When MnCoSb (P-43m, no. 215) is calculated with DFT (r2SCAN), the volume is 17 Å³ per atom.